{"compound": "ZrO2", "space_group": "P42/nmc", "system": "Er on Zr's site", "method": "r2SCAN with HSE06 band edges", "remark": "the host's gap may be too narrow; the carriers probably lie mostly on the host's atoms; this method missed its lab check; 4f levels left out", "transition level above valence band (+1/-1) [eV]": 1.38, "transition level below conduction band (+1/-1) [eV]": 4.33}
{"compound": "substitutional Bi on the Ti site in amorphous Ru50Ti50", "system": "mean over sites", "method": "r2SCAN", "remark": "a learned potential made the glass", "Bader charge of Bi [e]": -0.19, "Bader volume of Bi [Å³]": 20.8, "magnetic moment of Bi [μB]": 0, "distance from Bi to its nearest atom [Å]": 2.68}
{"compound": "monoanion [VF3(OH)(H2O)2]⁻ in water solution", "system": "distorted octahedral, triplet", "method": "ωB97M-V/SMD//B3LYP-D4 with no outer waters", "lowest Wiberg bond order from V to F": 0.45, "highest Wiberg bond order from V to F": 0.49, "Wiberg bond order from V to hydroxide": 0.69, "lowest Wiberg bond order from V to water": 0.19, "highest Wiberg bond order from V to water": 0.22}
{"compound": "IrO2", "space_group": "P42/mnm", "system": "S trapped at a vacancy of O, S next to 3 Ir and 1 O, including the vacancy's formation, S taken from S2 gas, removed O referred to the pure element", "method": "r2SCAN", "remark": "not checked against measurements", "solution energy (without zero-point energy) [eV]": 1.83, "solution energy (with zero-point energy) [eV]": 1.90}